Calculations on the (010) surface of Pb2HgO2Cl2 (C2/m) (3.9 Å film) with DFT-HSE06 yield an electron affinity of 2.7 eV.
Calculations on the (100) facet of copper(II) tantalate (P-1) (3.6 Å thin film) with DFT-PBEsol (remark: not the ground state) yield an electron affinity of 5.6 eV.
Calculations on the (10-11) surface of Na3Bi (P-3c1) (10.3 Å film) with HSE12s+SOC yield an electron affinity of 3.1 eV.
Calculations on the (010) facet of Cd5S2Se2Te (Cm) (6.4 Å thin film) with DFT-HSE06 yield an electron affinity of 3.7 eV.
Calculations on the (100) facet of MgCd2S2Se (Imm2) (8.3 Å thin film) with PBEsol+D3 yield an electron affinity of 4.2 eV.
Calculations on a freestanding sheet of CuAsSe2 (Pnma) (1 ML) with HSE12s+SOC yield an electron affinity of 4.5 eV.
With DFT-HSE06, we obtain for the (11-20) facet of InAlSe2 (R3m) (9.3 Å thin film) an electron affinity of 4.0 eV.
Calculations on the (110) facet of HfTiSe4 (Imma) (5.2 Å thin film) with DFT-HSE06 yield an electron affinity of 4.5 eV.